According to PET-MAD-S 1.6 (machine-learned potential), Ba2GaSn2 [Cmc21] (remark: without LO-TO splitting) has a highest optical phonon frequency at Γ of 164 1/cm.
At the DFT (PBEsol) level, lanthanum gold silicide (LaAu2Si2) [P4/nmm] (remark: without LO-TO splitting) shows a highest optical phonon frequency at Γ of 347 1/cm.
At the PET-OMat-S (machine-learned potential) level, TiNbCo6 [Fm-3m] (remark: without LO-TO splitting) shows a highest optical phonon frequency at Γ of 269 1/cm.
At the DFT (PBEsol) level, intermetallic PtCo3Al4 [Im-3m] (remark: without LO-TO splitting) shows a highest optical phonon frequency at Γ of 398 1/cm.
At the rVV10 level, C4H6N2Te2Ge [Pmmn] (remark: without LO-TO splitting) shows a highest optical phonon frequency at Γ of 3074 1/cm.
According to SevenNet-l3i5 (machine-learned potential), copper zinc oxide (CuZnO2) [I41/amd] (remark: without LO-TO splitting) has a highest optical phonon frequency at Γ of 423 1/cm.
At the DFT-LDA level, lead cadmium iodide (Pb2CdI6) [P-31m] (remark: without LO-TO splitting) shows a highest optical phonon frequency at Γ of 132 1/cm.
At the DFT (PBEsol) level, intermetallic LiNi2Al [P4/mmm] (remark: without LO-TO splitting) shows a highest optical phonon frequency at Γ of 502 1/cm.
According to MACE-MPA-0 (machine-learned potential), CdHfSiO5 [C2/c] (remark: without LO-TO splitting) has a highest optical phonon frequency at Γ of 938 1/cm.
At the BEEF-vdW level, Cd2GeO4 [I4/mmm] (remark: without LO-TO splitting) shows a highest optical phonon frequency at Γ of 670 1/cm.
At the DFT (PBEsol) level, Cd3SbBr3 [Pm] (remark: without LO-TO splitting) shows a highest optical phonon frequency at Γ of 204 1/cm.
According to DFT (PBEsol), Au2ZnSiS3Se [Cm] (remark: doubtful: it relaxed to a cell whose proportions differ from the given one's by over 8%; without LO-TO splitting) has a highest optical phonon frequency at Γ of 506 1/cm.
At the DFT (PBEsol) level, MgHg2Be2S5 [I-4m2] (remark: without LO-TO splitting) shows a highest optical phonon frequency at Γ of 550 1/cm.
According to MACE-MPA-0 (machine-learned potential), intermetallic Re4Fe2CoNi3 [P4mm] (remark: without LO-TO splitting) has a highest optical phonon frequency at Γ of 249 1/cm.
According to MACE-MPA-0 (machine-learned potential), SrPtGa [P213] (remark: without LO-TO splitting) has a highest optical phonon frequency at Γ of 203 1/cm.
At the DFT (PBEsol) level, RbAuF6 [R-3] (remark: without LO-TO splitting) shows a highest optical phonon frequency at Γ of 620 1/cm.
At the HSE06 hybrid DFT level, Au2In2SnSb [R3m] (remark: without LO-TO splitting) shows a highest optical phonon frequency at Γ of 130 1/cm.
According to DFT (PBEsol), silver thallium gallium sulfide (Ag3TlGa2S6) [I-4] (remark: without LO-TO splitting) has a highest optical phonon frequency at Γ of 355 1/cm.
At the MACE-MPA-0 (machine-learned potential) level, calcium mercury zinc silicide (CaHgZnSi2) [I-4m2] (remark: without LO-TO splitting) shows a highest optical phonon frequency at Γ of 387 1/cm.
According to r2SCAN meta-GGA, Hg3ZnSTeSe2 [Amm2] (remark: without LO-TO splitting) has a highest optical phonon frequency at Γ of 226 1/cm.
At the PET-OMAD-S+D3(BJ) (machine-learned potential) level, rubidium cadmium arsenide (Rb4CdAs2) [R-3m] (remark: without LO-TO splitting) shows a highest optical phonon frequency at Γ of 268 1/cm.
At the SevenNet-l3i5 (machine-learned potential) level, Cd6Zn [R-3] (remark: without LO-TO splitting) shows a highest optical phonon frequency at Γ of 129 1/cm.
According to rigid-ion Morse (force field), strontium scandium oxide (SrSc2O4) [Ama2] (remark: without LO-TO splitting) has a highest optical phonon frequency at Γ of 835 1/cm.
At the Stillinger-Weber (force field) level, Cd4S2SeTe [P3m1] (-1% uniaxial strain along [0001]) (remark: without LO-TO splitting) shows a highest optical phonon frequency at Γ of 363 1/cm.
According to HSE06 hybrid DFT, cobalt tungsten antimonide (CoWSb2) [P63/mmc] (remark: without LO-TO splitting) has a highest optical phonon frequency at Γ of 253 1/cm.
According to PET-OMat-S (machine-learned potential), NiCuAl2 [Cmme] (remark: without LO-TO splitting) has a highest optical phonon frequency at Γ of 444 1/cm.
At the DFT (PBEsol) level, magnesium titanium selenide (Mg6TiSe8) [Fm-3m] (remark: without LO-TO splitting) shows a highest optical phonon frequency at Γ of 319 1/cm.
According to PET-MAD-S 1.6 (machine-learned potential), rubidium calcium mercury fluoride (Rb2CaHgF6) [Fm-3m] (remark: without LO-TO splitting) has a highest optical phonon frequency at Γ of 487 1/cm.
At the SevenNet-l3i5 (machine-learned potential) level, intermetallic Mn3Fe7Ni2Pd2 [P4mm] (remark: without LO-TO splitting) shows a highest optical phonon frequency at Γ of 309 1/cm.
At the PET-OMat-S (machine-learned potential) level, Rb3NbSe2Te2 [Fmm2] (remark: without LO-TO splitting) shows a highest optical phonon frequency at Γ of 312 1/cm.
At the PET-OMat-S (machine-learned potential) level, ZrV2S [Cmcm] (remark: without LO-TO splitting) shows a highest optical phonon frequency at Γ of 409 1/cm.
At the DFT (PBEsol) level, silver thallium hafnium sulfide (Ag3TlHfS4) [P-43m] (remark: without LO-TO splitting) shows a highest optical phonon frequency at Γ of 392 1/cm.